HSE06 predicts that Al2In2N3Sb (Pm) has an E_form of -0.23 eV per atom.